the Si(NHSiH3)2F-NHSiH3 + N(CH3)4⁺/OH⁻ reaction in water (Si–N cleavage, silicon nitride cluster model) (3 additional explicit water molecules, 1 M preassociated etchant, associative pathway) was studied in r2SCAN-D4/SMD//B3LYP-D4 (remark: this method missed its lab check; in ωB97M-V/SMD it lies below a neighboring minimum, so is no barrier from that side), where its Gibbs free energy of the second transition state (H transfer) relative to the separated reactants at 25 °C equals 1.7 kJ/mol.
Within LC-ωPBE-D3(BJ)/SMD//B3LYP-D4, hydrolysis of the Si–N bond in the silicon nitride cluster model SiF3-NH2 by water in aqueous solution (associative route in pure H₂O, 3 explicit waters in addition to the reactants) (remark: this method missed its lab check; in ωB97M-V/SMD it lies below a neighboring minimum, so is no barrier from that side) is found to have a Gibbs free energy of the second transition state (H transfer) relative to the separated reactants at 25 °C of 10.4 kJ/mol and a relative free energy of TS3 (2 H transfers, 25 °C, isolated reactants = 0) of 8.0 kJ/mol.
the acidic hydrolysis of Si(NHSiH3)(OSiH3)(OH)-NHSiH3 (a SiON cluster model) at the Si-N bond by H3O⁺ in aqueous solution (3 added explicit waters, c(etchant) = 1 mol/L, along the associative path) was studied in r2SCAN-D4/SMD//B3LYP-D4 (remark: this method missed its lab check; in ωB97M-V/SMD it lies below a neighboring minimum, so is no barrier from that side), where its Gibbs free energy of the second transition state (H transfer) relative to the separated reactants at 25 °C equals 32.3 kJ/mol and its relative Gibbs energy of the third transition state (hydrogen transfer, 25 °C, separated reactants = 0) equals 38.8 kJ/mol.
Within r2SCAN-D4/SMD//B3LYP-D4, the aqueous cleavage of the Si-O bond of Si(OH)2F-OSiH3 (a cluster model of SiO2) by water (helped by F⁻) (3 further explicit waters, etchant at 1 mol/L, associative path) (remark: this method missed its lab check; in ωB97M-V/SMD it lies below a neighboring minimum, so is no barrier from that side; the vibrations don't confirm a saddle) is found to have a Gibbs free energy of the second transition state (H transfer) relative to the separated reactants at 25 °C of 26.9 kJ/mol.